{"formula": "tetragonal Ca2TlGaN2", "sg": "P4mm", "xc": "SCAN", "remark": "doubtful: the k-mesh, or the interpolation on it, may be too coarse", "density of states within about 0.2 eV of the Fermi energy [states/eV per atom]": 0.128}
{"formula": "cubic Cd7Al", "sg": "Fm-3m", "xc": "PBEsol+D3(BJ)-ATM", "polycrystalline P-wave velocity [km/s]": 3.497, "polycrystalline transverse sound velocity [km/s]": 1.681, "Debye temperature from elastic wave velocities [K]": 208.4}
{"formula": "monoclinic ordered CaCuCrTe0.5S2.5", "sg": "Pm", "xc": "LDA", "magnetization M [μB per atom]": 0.50}
{"formula": "tetragonal Fe5Al4Si", "sg": "P4/mmm", "xc": "r2SCAN", "remark": "doubtful: it includes the strain energy of another functional's geometry", "E_form [eV per atom]": -0.16}
{"formula": "TiTaFeNi", "sg": "F-43m", "xc": "MACE-MPA-0 (machine-learned potential)", "average volume per atom [Å³/atom]": 13.9}
{"formula": "trigonal AuIn2SnBi", "sg": "P3m1", "xc": "PBEsol", "E_form [eV per atom]": -0.04}
{"formula": "hexagonal Zr6GeBi2", "sg": "P-62m", "case": "42% unlike-species pairs, P-62m ordering", "xc": "MACE-MPA-0 (machine-learned potential)", "bulk modulus B [GPa]": 107}
{"formula": "triclinic Cr3NiP4", "sg": "P-1", "xc": "PET-OMat-S (machine-learned potential)", "remark": "not the ground state", "polycrystalline transverse sound velocity [km/s]": 4.199, "Debye temperature from elastic wave velocities [K]": 598.5}
{"formula": "monoclinic Pb2HgS2Br2", "sg": "C2/m", "case": "cell parameters taken from Pb2HgS2I2", "xc": "rev-vdW-DF2", "bulk modulus B [GPa]": 11}
{"formula": "rhombohedral MnTeS2", "sg": "R-3m", "case": "(0001)-plane biaxial strain: +1%", "xc": "PBEsol+DMFT", "largest persistent d-electron local moment in the paramagnet [Bohr magnetons]": 2.489, "maximum short-time (τ = 0) d-shell moment [Bohr magnetons]": 2.882}
{"formula": "orthorhombic Zr2TiBi", "sg": "Cmcm", "xc": "r2SCAN", "remark": "doubtful: it relaxed to a cell whose proportions differ from the given one's by over 8%", "E_form [eV per atom]": -0.15}
{"formula": "rhombohedral ZrNb3Os", "sg": "R3m", "xc": "PET-OMat-S (machine-learned potential)", "E_form [eV per atom]": -0.16}